transition-state theory on r2SCAN+rVV10 predicts that the reaction O-H* + ZnEt2 → O-ZnEt* + C2H6 (ZnEt2 = diethylzinc) at a full inhibitor layer of aniline (bound by aniline + OH* → C6H6N* + H2O; 4.2 per nm²) on amorphous HfO2 surface bearing 6.7 OH groups per nm² (1.19 nm² cell, gas at 10 Pa) (remark: not checked against measurements; one patch of a glass that a learned potential made; with estimated vibrations) has an Arrhenius activation energy for reaction from the adsorbed state (250 °C) of 1.20 eV, a log10 A (s⁻¹), reaction from the adsorbed state, 250 °C of 11.1, a log10(k/s⁻¹) from the adsorbed state at 250 °C of -0.5, a log10 kr (reverse reaction, kr in s⁻¹) at 250 °C of -5.3 and a log10 of the reaction probability per surface collision at 250 °C of -12.6.

transition-state theory on optB88-vdW//r2SCAN+rVV10 predicts that the reaction Hf(NMe2)4 → Hf(NMe2)3* + NMe2* (Hf(NMe2)4 = tetrakis(dimethylamido)hafnium) at a full inhibitor layer of 1-hexene (bound by BuCHCH2 → C6H11* + ½ H2; 3.4 per nm²) on W(110) (clean surface) (1.48 nm² cell, gas at 10 Pa) (remark: not checked against measurements; from a constrained structure, not a true saddle; the final products' energy is unknown; with estimated vibrations) has a lg(r_net / s⁻¹) per site, competing pathways excluded, T = 150 °C of -39.8, a lg(r_net / s⁻¹) per site, competing pathways excluded, T = 250 °C of -33.6 and a lg(r_net / s⁻¹) per site, competing pathways excluded, T = 350 °C of -29.3.

transition-state theory on HSE06-D3(BJ)//r2SCAN+rVV10 gives the reaction C6H6O3P* + H* → C6H6 + HO3P* at a full inhibitor layer of phenylphosphonic acid (bound by PhPO3H2 + OH* → PC6H6O3* + H2O; 3.4 per nm²) on amorphous SiO2 surface bearing 4.1 OH groups per nm² (1.45 nm² cell) (remark: r2SCAN+rVV10 missed its lab check on layers' densities and losses; one patch of a glass that a learned potential made; other bonds change too; the slab has a lower form; with estimated vibrations) a log10 k_fwd (k_fwd in s⁻¹) at 250 °C of -19.8.

transition-state theory on r2SCAN+rVV10 predicts that the reaction [C6H6N]* + Ru(chd)(CO)3 → [C6H6N]Ru(chd)(CO)2* + CO (Ru(chd)(CO)3 = tricarbonyl(1,3-cyclohexadiene)ruthenium) at a full inhibitor layer of aniline (bound by aniline → C6H6N* + ½ H2; 4.5 per nm²) on clean (100) surface of TiN (1.78 nm² cell, gas at 10 Pa) (remark: not checked against measurements; from a constrained structure, not a true saddle; the final products' energy is unknown; with estimated vibrations) has a lg(r_net / s⁻¹) per site, competing pathways excluded, T = 150 °C of -54.0, a lg(r_net / s⁻¹) per site, competing pathways excluded, T = 250 °C of -44.2 and a lg(r_net / s⁻¹) per site, competing pathways excluded, T = 350 °C of -37.5.

transition-state theory on rev-vdW-DF2//r2SCAN+rVV10 gives the reaction Hf(NMe2)4 → C8H23HfN4* + H* (by C-H scission; Hf(NMe2)4 = tetrakis(dimethylamido)hafnium) at a full inhibitor layer of p-toluidine (bound by toluidine → C7H8N* + ½ H2; 1.9 per nm²), less one molecule per cell, on Ru(0001) (clean surface) (1.57 nm² cell, gas at 10 Pa) (remark: not checked against measurements; with estimated vibrations) a lg(r_net / s⁻¹) per site, competing pathways excluded, T = 150 °C of 4.1, a lg(r_net / s⁻¹) per site, competing pathways excluded, T = 250 °C of 4.1 and a lg(r_net / s⁻¹) per site, competing pathways excluded, T = 350 °C of 4.0.